Simulation summary

At the r2SCAN+rVV10 level, a single W atom adsorbed on a pseudomorphic Au single layer on W(110) (remark: a lower site may have been missed; the adatom is metastable, as it's lower once it enters or rearranges the surface; functionals disagree on its spin; the added element's arrangement is assumed) shows a nearest-neighbour distance to Au at the preferred adsorption site of 2.62 Å, an adatom height at the lowest-energy site, relative to the outermost atom of the clean surface of 1.89 Å, a q_Bader at the most stable adsorption site of 0.66 e and an absolute Hirshfeld spin moment of the adatom at its most stable site of 3.23 μB.
At the r2SCAN+rVV10 level, a single Cu atom adsorbed on a pseudomorphic Au bilayer on Ru(0001) (remark: the added element's arrangement is assumed) shows a nearest-neighbor Au distance at the saddle point of the minimum-barrier hop of 2.43 Å, a perpendicular height at the transition state for the most favourable hop, referenced to the clean surface's highest atom of 1.90 Å, a Bader charge at the saddle point of the lowest-barrier hop of 0.38 e and a Hirshfeld spin moment (absolute value) of the diffusing adatom at the top of the lowest hopping barrier of 0.00 μB.
At the r2SCAN+rVV10 level, a Ru adatom on Au(111) shows a nearest-neighbour distance to Au at the preferred adsorption site of 2.60 Å, an adatom height at the lowest-energy site, relative to the outermost atom of the clean surface of 1.83 Å, a q_Bader at the most stable adsorption site of 0.45 e, an absolute Hirshfeld spin moment of the adatom at its most stable site of 2.82 μB and a ΔE(hcp − fcc) of 0.063 eV.